formula & symmetry & system & method & volume [Å³/atom] \\
\hline
Ru3RhCo2Al6 & Cmmm & -0.8% biaxial strain in the (001) plane & PET-OMat-S (machine-learned potential) & 12.8 \\
In₂TlGaTe₄ & #23 & biaxially strained by -3.6% in the (100) plane & PET-OMat-S (machine-learned potential) & 31.4 \\